First-principles data

| Crystal | Space group | Case | Method | Remark | Result |
|---|---|---|---|---|---|
| Pbcn HfO2 (111) slab in vacuum (5 cation layers) | - | pristine surface, indexed using lattice parameters 4.9, 5.7 and 5.2 Å | r2SCAN+rVV10 | not checked against measurements; it may have no barrier to the lower form; only metastable | γ_surf (mean of both faces) 1.71 J m⁻²; relative energy ΔE referenced to monoclinic P21/c bulk 632.9 meV per cation; ΔE above the lowest-energy configuration found for the same film 80 meV per cation; absolute vacuum-level difference between the two surfaces 0.00 eV |
| gas-phase protolysis Pt(MeCp)(CH3)3 + CH3CH2OH → Pt(CH3CH2O)(MeCp)(CH3)2 + CH4 | - | - | ωB97M-V//ωB97X-D3(BJ) | this method missed its lab check on transition metals' reaction enthalpies | ΔrH(298 K) 21.7 kJ/mol; Gibbs free energy change for the reaction at 100 °C and 1 bar 37.6 kJ/mol; Gibbs free energy change for the reaction at 200 °C and 1 bar 41.8 kJ/mol; Gibbs free energy change for the reaction at 300 °C and 1 bar 46.1 kJ/mol; Gibbs free energy change for the reaction at 400 °C and 1 bar 50.3 kJ/mol |
| hydroxylated (001)-oriented monoclinic ZrO2 surface with 7.5 × 10¹⁴ bridging OH/cm² | - | band of the bend of OH bonded to Hf and two Zr (the lower in wavenumber of 2 such; one mode per cell) at the reacting site after the step O-H* + HfCl4 → O-HfCl3* + HCl, computational cell 1.1 nm² in area | r2SCAN+rVV10 | not checked against measurements; the product may have lower forms; less sure, as it couples to atoms that were held | surface-normal component of the infrared intensity per cell 0.0 km/mol |
| diamond(111) with one H on each top C atom | - | etch step (*C)3CH + HF(g) → (*C)2CHF + *CH (HF breaking the C-C back bond), simulation box with 0.88 nm² in-plane area | r2SCAN+rVV10 | - | ΔE_ZPE, adsorbed reactant to TS 0.10 eV; transition-state ZPVE relative to that of the separated reactants 0.11 eV; ZPE correction to the reactant adsorption energy 0.01 eV; ΔZPE_rxn (separated reactants → product) 0.23 eV |
| wurtzite AlN | P63mc | interstitial N, charge 0, Cs symmetry | RPBE at r2SCAN's lattice | - | bond length r(N–N) in the defect center 1.384 Å |
| amorphous Ga-Zn mixed oxide with a molar Ga-to-Zn ratio of 1:2 | - | O atom (bonded to 4 Zn at 1.94 to 2.04 Å), pristine structure from quench run 4 | HSE06 on r2SCAN geometries | such values missed their lab check; a learned potential made the glass | ¹⁷O C_Q -1.48 MHz |
| O vacancy with added Cl near the interface of orthorhombic HfO2(100) on amorphous SiO2 | - | at a depth of 0.3 Å in orthorhombic HfO2, measured from interface 1 | DFT (r2SCAN) | one site in one model; the passivant doesn't stay bonded at the defect; its depth differs with its charge; not checked against measurements | binding energy (positive if bound) relative to a free Cl atom (Fermi level at the VBM of orthorhombic HfO2) 1.67 eV |
| ZnInGaO4 | R3m | V on In's site, ordered model, charge +1, 1 unpaired electron, no free-carrier scattering, 1e20 defects/cm³, averaged over directions | PBEsol (partly with r2SCAN force constants) + T-matrix and Boltzmann transport | the same calculation in r2SCAN missed its lab check on dopants that give free carriers; leaves out scattering by the defect's spin or reorientation; the change in the bonds probably reaches beyond the atoms calculated; the real, disordered material conducts heat much less well; sensitive to a small gap between the defect's levels | lattice thermal conductivity at room temperature with defect scattering from the mass difference only 21.7 W m-1 K-1 |
| SiH2I2 adsorbed on Si-terminated PtSi(011) (axes b < a < c) precovered with 3.8 CH3 per nm² | - | 1.58 nm² cell | optB88-vdW//rev-vdW-DF2 | the same calculation in rev-vdW-DF2 missed its lab check on clean surfaces; it binds differently on the clean surface | weakening of adsorption relative to the clean surface (positive if weaker) -0.05 eV |
| rutile GeO2 | - | Mo dopant on a Ge site, charge 0, spin 1, about D2h symmetry, nucleus: Mo with 6 O at 1.97 to 1.99 Å, part of the defect and with the most spin | DD-PBE0 on HSE06 geometries | - | net unpaired spin inside the atomic Voronoi polyhedron 1.567 electrons |
| h-BN | P63/mmc | N on B's site next to N on B's site, at the measured lattice, charge -1, spin 1/2, about C1 symmetry, nucleus: N with 3 N at 1.40 to 1.46 Å, part of the defect, 2.74 Å from the atom with the most spin | hybrid DFT (HSE06) | a lower, rearranged state exists | p-orbital spin population in the atom's PAW sphere -0.002 electrons |
| amorphous In-Zn oxide (In:Zn = 1:2) | - | O atom (neighbours Zn at 1.91 Å (which has 4 O), Zn at 1.98 Å (5 O), In at 2.07 Å (6 O), Zn at 2.12 Å (5 O)), defect-free, quenched sample 2, 1 eV broadening, energy scale calibrated to ZnO's measured peak | r2SCAN with a full core hole | such values missed their lab check; a learned potential made the glass | photon energy at which the O K-edge absorption cross section first reaches 0.25 Mb 532.12 eV; O K-edge absorption centroid position in the 528–548 eV window 538.66 eV; location of the 1st of 2 maxima in the O K-edge absorption cross-section 533.8 eV; energy position of oxygen K-edge XANES peak 2 of 2 537.3 eV |
| amorphous Si3N4 slab bearing 4.3 NH2 and 4.3 NH per square nanometer of surface | - | etch step (*N)3SiF + HF(g) + H2O(g) → (*N)2SiF2 + *NH + H2O(g) (HF breaking the Si-N back bond, with H2O as the proton's relay), at the silicon atom that originally has one 1.61 Å Si-F bond and 1.74, 1.74 and 1.75 Å Si-N bonds, losing the 1.74 Å bond, 1.16 nm² per cell | HSE06-D3(BJ)//r2SCAN+rVV10 | r2SCAN+rVV10 missed its lab check on barriers; a higher saddle may lie on the way; a lower path may exist; its edge-sharing tetrahedra may be unusually reactive; one patch of a glass that a learned potential made; one site of one small amorphous model; the surface is metastable, as it has a lower form | E(TS) − E(adsorbed reactants) 2.33 eV |
| bare In0.5Ga0.5As(110) | - | recoil ejection of As from the surface, kick along the outward normal to the As atom, which has 2 As-Ga and 1 As-In bonds to the surface and lies 0.18 Å below the highest atom, 1.46 nm² cell at 0 K, one trajectory after a recoil of 7.593 eV | r2SCAN molecular dynamics | - | net upward shift of the arsenic atom 13.38 fs into the trajectory 0.58 Å; net upward shift of the arsenic atom 24.6 fs into the trajectory 1.02 Å; net upward shift of the arsenic atom 40.1 fs into the trajectory 1.55 Å; net upward shift of the arsenic atom 58.76 fs into the trajectory 2.07 Å; net upward shift of the arsenic atom 80.89 fs into the trajectory 2.57 Å; net upward shift of the arsenic atom 106.05 fs into the trajectory 3.03 Å |
| [Ni(HO2)(H2O)5]²⁺(aq) | - | octahedral, quartet, ligand bound by 1 O, protonated at O; ligand, in any protonation state: peroxide | ωB97M-V/SMD//B3LYP-D4 with 12 explicit outer waters | a ligand is largely a radical, so the oxidation state is only formal | total outer-water charge (IAO) 0.58 e |
| surface reaction H2(a) → 2 H(a) on ruthenium (10-15) precovered with 2.4 Me-amd per square nanometre | - | 1.69 nm² cell, Me-amd: N,N'-dimethylacetamidinate | harmonic transition-state theory on RPBE//rev-vdW-DF2 | an adsorbed state may be short-lived; it may split as it lands | 200 °C forward rate constant, log10(k/s⁻¹) 5.8; 300 °C forward rate constant, log10(k/s⁻¹) 7.1; 400 °C forward rate constant, log10(k/s⁻¹) 8.0 |